Calculated properties

compound & space group & case & theory & remark & result \\
\hline
rock salt PbTe(001) & Fm-3m & t_film = 13.1 Å & DFT-PBE & - & γ_surf 0.14 J m-2 \\
GeSb2Te4 & R3m & freestanding sheet, 1-layer & rev-vdW-DF2 & doubtful & electron affinity 4.95 eV \\
NbTi3N4(110) & P4/mmm & t_film = 8.6 Å & DFT-PBEsol & - & mean density of states in a window of roughly ±0.2 eV centred on EF 0.448 states/eV per atom \\
ferroselite (FeSe2) & - & manganese-on-iron substitution, 1 of 8 replaced & DFT-PBEsol & - & unit-cell parameter a 4.757 angstrom; b-axis length 5.713 angstrom; unit cell dimension c 3.535 angstrom; average bond length at the dopant site (6 nearest neighbors) 2.358 angstrom; change in cell volume per atom 0.557 % \\
BiSbTe3 & R-3m & freestanding sheet, 1-layer & r²SCAN+D4 & - & hole eff. mass (directional harmonic avg.) 0.419 m_0 \\
Ga2S2Te & I41md & - & PBE0 & - & calculated widest band gap in the vicinity of the Fermi level 3.758 eV; calculated energy of the lowest unoccupied state relative to the highest occupied state 3.758 eV \\
MoWS3Se & R3m & antimony-on-selenium substitution, (0001) biaxial strain ε∥ = -1.5% (ordered-cell indexing), 1 of 4 sublattice sites & rev-vdW-DF2 & - & ΔE_sub 2.18 eV \\
Al2AsPO8 & P222 & neutral oxygen self-interstitial, calculated in a cell of 24 atoms & PBE+D3(BJ) & - & greatest distance moved by any host atom 1.073 angstrom \\
PtSeTe & P3m1 & neutral Pt vacancy, 27-atom cell & DFT-PBEsol & - & average outward displacement of the defect's nearest neighbors 0.206 angstrom; greatest distance moved by any host atom 0.359 angstrom \\
MgO & Pm-3n & neutral magnesium self-interstitial, calculated in a cell of 24 atoms & PBEsol+D3(BJ) & - & calculated energy of the lowest unoccupied state relative to the highest occupied state 1.515 eV \\
Al2PAs & P3m1 & (11-20) surface, 9.9 Å film & HSEsol & - & IP 6.06 eV \\
Ga2AlIn3Se6 & - & freestanding sheet & DFT-PBE & - & hole eff. mass (directional harmonic avg.) 2.621 m_0 \\
Ni2Co2ZrHfSi4 & C2/m & - & SevenNet-l3i5 (machine-learned potential) & - & G_VRH 58.39 GPa; modulus of elasticity (Hill average) 159.0 GPa; maximum zone-centre vibrational frequency of the computational cell 481.1 cm-1; isotropic Poisson ratio (VRH) 0.361; longitudinal sound velocity vl (polycrystalline) 5.976 km s⁻¹; transverse sound velocity vt of the polycrystalline aggregate 2.784 km s⁻¹ \\
BiCsF6(11-20) & R-3 & t_film = 8.0 Å & DFT-PBEsol & - & IP 9.65 eV \\
Cd2SSe & R3m & - & MACE-MPA-0 (machine-learned potential) & - & ΔEf -0.63 eV per atom \\
Si2GeSn & Pmm2 & subjected to -2.4% equibiaxial strain parallel to (001), a {001} plane of the underlying tetragonal lattice & DFT (LDA) & - & calculated energy of the lowest unoccupied state relative to the highest occupied state 0.042 eV \\